First-principles data

According to RPBE on r2SCAN geometries, Y diffusion via vacancies in TiSi<sub>2</sub> (Fddd, orthorhombic) (on Ti's site, paired with a vacancy of Ti, axes a < b < c, rich limits set by the pure elements or spontaneous vacancies, ignoring other compounds) (remark: the same calculation in r2SCAN missed its lab check; an upper bound; diffusion in real samples may be far faster) has an activation energy for diffusion including vacancy formation in the titanium-rich limit of 7.13 eV and an activation energy for diffusion including vacancy formation in the silicon-rich limit of 5.59 eV. According to HSE06 on r2SCAN geometries, an extra Bi atom in porous organosilicate glass (SiCOH) with two methyl groups to three Si (charge 0, mean over cells) (remark: not checked against measurements; the glass is a bond-switching model) has a migration barrier over 10 Å from the lowest-energy site of 0.16 eV. At the rev-vdW-DF2 level, CHC(ads) → C2(ads) + H(ads) on the Rh(100) surface shows a TS C···H distance (bond cleavage) of 1.63 Å, a ν<sub>imag</sub> of the transition state (magnitude, slab frozen) of 803 cm-1, a net Bader charge on the adsorbate in the activated complex of -0.53 e and a ZPE difference between transition state and initial state of -0.13 eV. According to HSE06 hybrid DFT, Si substituting for Mo in free-standing monolayer 2H-MoS<sub>2</sub> (remark: a charge is only barely stable; such values missed their lab check) has an ε(0/1+) − E<sub>v</sub> of 0.13 eV, a donor ionization energy (0/1+) of 2.10 eV and an ε(+1/0) vs. vacuum of -6.25 eV.